Within PBEsol on r2SCAN+rVV10 geometries, a t-Hf0.5Zr0.5O2 (101) slab in vacuum (P42/nmc, 6 cation layers) (indexed on a 3.6 × 3.6 × 5.2 Å cell, Hf and Zr in alternate planes, with 2 H2O taken up on each face, doped with 1 Ge for Hf per 45 Å² cell, dopants in the second cation layer at the face with the higher vacuum level before doping) (remark: the same calculation in r2SCAN+rVV10 missed its lab check) is found to have an E_seg of Ge from mid-film, negative = favorable of -0.214 eV per Ge.